{"compound": "rearranged form of amorphous HfO2 with F, then modified (O replaced by 2 F: 1.7 per nm²)", "system": "recoil ejection of HfF from the surface, kick along the outward normal to the group HfF as a whole, which has 5 Hf-O and 2 Hf-F bonds to the surface and whose Hf lies 3.35 Å below the highest atom, 1.19 nm² cell at 0 K", "method": "r²SCAN", "remark": "a learned potential made the glass", "average QTAIM charge of the O atoms directly bonded to it before the impulse [e]": -1.28}